First-principles data

r2SCAN gives Sc4AuSnO in Cmcm a mean Bader basin volume (Sc) of 11.9 Å³, a mean Bader basin volume (Au) of 37.4 Å³, a mean Bader basin volume (Sn) of 38.7 Å³ and a mean Bader basin volume (O) of 12.2 Å³.
r2SCAN predicts that CaTa6C3S6 in C2/m has a mean Bader basin volume (Ca) of 14.0 Å³, a mean Bader basin volume (Ta) of 11.6 Å³, a mean Bader basin volume (C) of 11.9 Å³ and a mean Bader basin volume (S) of 25.7 Å³.
r2SCAN gives BaMg2Zn2Sn2 in R-3m a mean Bader basin volume (Ba) of 31.0 Å³, a mean Bader basin volume (Mg) of 6.9 Å³, a mean Bader basin volume (Zn) of 23.1 Å³ and a mean Bader basin volume (Sn) of 41.9 Å³.
r2SCAN gives strontium nitride fluoride in I41/amd a mean Bader basin volume (Sr) of 18.6 Å³, a mean Bader basin volume (N) of 22.2 Å³ and a mean Bader basin volume (F) of 16.4 Å³.
r2SCAN predicts that LaAgAu2 in Pmmn has a mean Bader basin volume (La) of 20.8 Å³, a mean Bader basin volume (Ag) of 20.2 Å³ and a mean Bader basin volume (Au) of 24.9 Å³.
r2SCAN gives PuRh3B2 in P6/mmm a mean Bader basin volume (Pu) of 18.6 Å³, a mean Bader basin volume (Rh) of 15.2 Å³ and a mean Bader basin volume (B) of 7.4 Å³.
r2SCAN predicts that NbIrZn2 in Pmmn has a mean Bader basin volume (Nb) of 13.7 Å³, a mean Bader basin volume (Ir) of 21.4 Å³ and a mean Bader basin volume (Zn) of 12.9 Å³.
r2SCAN gives Zr3Au4 in I4/mmm a mean Bader basin volume (Zr) of 15.5 Å³ and a mean Bader basin volume (Au) of 22.1 Å³.
r2SCAN predicts that VCrRuAl in F-43m has a mean Bader basin volume (V) of 10.3 Å³, a mean Bader basin volume (Cr) of 13.0 Å³, a mean Bader basin volume (Ru) of 23.4 Å³ and a mean Bader basin volume (Al) of 7.2 Å³.
r2SCAN predicts that Mo9Se11 in Cmcm has a mean Bader basin volume (Mo) of 14.3 Å³ and a mean Bader basin volume (Se) of 28.9 Å³.
r2SCAN gives Pt2Au13 in P-1 a mean Bader basin volume (Pt) of 17.3 Å³ and a mean Bader basin volume (Au) of 17.2 Å³.
r²SCAN+rVV10 predicts that TlInGa2I4 in P2/m has a mean Bader basin volume (Tl) of 33.0 Å³, a mean Bader basin volume (In) of 31.9 Å³, a mean Bader basin volume (Ga) of 24.7 Å³ and a mean Bader basin volume (I) of 46.9 Å³.
r²SCAN+rVV10 gives Fr2HgPoS in P21/m a mean Bader basin volume (Fr) of 47.2 Å³, a mean Bader basin volume (Hg) of 32.8 Å³, a mean Bader basin volume (Po) of 57.5 Å³ and a mean Bader basin volume (S) of 37.1 Å³.
r2SCAN gives Ca2ScAlO in P4/mmm a mean Bader basin volume (Ca) of 13.8 Å³, a mean Bader basin volume (Sc) of 15.2 Å³, a mean Bader basin volume (Al) of 43.8 Å³ and a mean Bader basin volume (O) of 14.4 Å³.
r²SCAN+rVV10 predicts that La3ScTe4 in Cmmm has a mean Bader basin volume (La) of 24.6 Å³, a mean Bader basin volume (Sc) of 13.6 Å³ and a mean Bader basin volume (Te) of 41.5 Å³.
r2SCAN gives Y3Pt2Ag in Cmmm a mean Bader basin volume (Y) of 15.2 Å³, a mean Bader basin volume (Pt) of 29.8 Å³ and a mean Bader basin volume (Ag) of 26.2 Å³.
r2SCAN predicts that DyFeGe2 in P21/m has a mean Bader basin volume (Dy) of 17.2 Å³, a mean Bader basin volume (Fe) of 13.6 Å³ and a mean Bader basin volume (Ge) of 20.8 Å³.
r²SCAN+rVV10 gives Mn(SCN)2 in C2/m a mean Bader basin volume (Mn) of 11.3 Å³, a mean Bader basin volume (C) of 10.0 Å³, a mean Bader basin volume (N) of 18.8 Å³ and a mean Bader basin volume (S) of 26.4 Å³.
r²SCAN+rVV10 gives Sr5SnSe6 in C2/m a mean Bader basin volume (Sr) of 19.4 Å³, a mean Bader basin volume (Sn) of 25.0 Å³ and a mean Bader basin volume (Se) of 39.5 Å³.
r2SCAN gives Sc2Sn5 in Pmmn a mean Bader basin volume (Sc) of 13.0 Å³ and a mean Bader basin volume (Sn) of 28.6 Å³.
r2SCAN predicts that VFe2Rh in P4/mmm has a mean Bader basin volume (V) of 10.0 Å³, a mean Bader basin volume (Fe) of 12.0 Å³ and a mean Bader basin volume (Rh) of 17.3 Å³.
r2SCAN gives Ba2ScOsO6 in Fm-3m a mean Bader basin volume (Ba) of 21.2 Å³, a mean Bader basin volume (Sc) of 8.3 Å³, a mean Bader basin volume (Os) of 10.5 Å³ and a mean Bader basin volume (O) of 12.4 Å³.
r2SCAN predicts that ScRh3Si7 in R-3c has a mean Bader basin volume (Sc) of 10.9 Å³, a mean Bader basin volume (Rh) of 19.0 Å³ and a mean Bader basin volume (Si) of 13.2 Å³.
r2SCAN predicts that Pd5TlAs in P4/mmm has a mean Bader basin volume (Pd) of 16.7 Å³, a mean Bader basin volume (Tl) of 17.6 Å³ and a mean Bader basin volume (As) of 14.2 Å³.